DFT results

conversion of Hf(N(CH$_{3}$)$_{2}$)* + H* to Hf* + HN(CH$_{3}$)$_{2}$* over HfN(100) (Hf/N-terminated); rev-vdW-DF2 (remark: the saddle is only one stage's, and another may be higher; DFT didn't follow the whole path); TS Hf···N distance (bond cleavage) 2.72 Å; N···H distance in the TS geometry (bond making) 1.04 Å; absolute value of the transition-state imaginary frequency, frozen slab 76 1/cm; net adsorbate charge at the transition state from Bader analysis 0.26 e; zero-point energy correction to the forward activation energy 0.17 eV